Computed values

MS0 run on Ti3FePd12 in P-6m2, neutral Pd vacancy (next to 2 Fe, 8 Pd and 2 Ti), 48-atom cell finished: net μ_spin per cell = 13.9 Bohr magnetons, max. atomic spin moment ms = 3.580 Bohr magnetons
PBEsol run on ThCo2P2(100) surface in No. 129, 4.0 Å film finished: work function φ = 3.94 eV
r2SCAN+D3(BJ)-ATM run on Ti4Zn2Al3Ga3 in No. 8 (remark: doubtful: it includes the strain energy of another functional's geometry) finished: formation energy from the elements = -0.47 eV atom⁻¹
r2SCAN run on Mn3IrSi in No. 198 (remark: doubtful) finished: formation energy from the elements = -0.45 eV atom⁻¹
BEEF-vdW run on Fe5AlSi4 in P4/mmm (remark: doubtful: it includes the strain energy of another functional's geometry) finished: formation energy from the elements = -0.46 eV atom⁻¹
r2SCAN+SOC run on Ta2NiAl3 in R-3m, Au substituting for Ni, 1 in 4 finished: average DOS within approximately ±0.4 eV of the Fermi level = 0.446 states/eV per atom
r2SCAN run on gadolinium aluminate perovskite, Ge_Al defect, 1 in 8 finished: net μ_spin per cell = 55 Bohr magnetons, max. atomic spin moment ms = 6.646 Bohr magnetons
r2SCAN run on Si3C in No. 164, neutral C_Si defect (next to 3 C), 32-atom cell, Si-rich finished: defect formation enthalpy ΔHf = 3.72 eV
HSE06 run on Na2MnNiO4 in No. 10 finished: calculated largest spacing between adjacent energy levels near the Fermi level = 1.673 eV, calculated gap between the highest occupied and lowest unoccupied levels = 1.673 eV, max. atomic spin moment ms = 3.031 Bohr magnetons
LDA run on calcium stannate(10-11) surface in No. 148, 18.2 Å film (remark: doubtful: it includes the strain energy of another functional's geometry) finished: surface energy σ = 1.56 J m⁻²
BEEF-vdW run on FePtPdNi(100) surface in No. 119, 3.8 Å film finished: average DOS within approximately ±0.2 eV of the Fermi level = 1.052 states/eV per atom, spin polarisation in the vicinity of the Fermi level = -63.01 %, max. atomic spin moment ms = 3.183 Bohr magnetons
vdW-DF-cx run on NaAsS2 in No. 9, neutral As_Na defect, 32-atom cell, from the pure elements (remark: doubtful: it includes the strain energy of another functional's geometry) finished: defect formation enthalpy ΔHf = 3.23 eV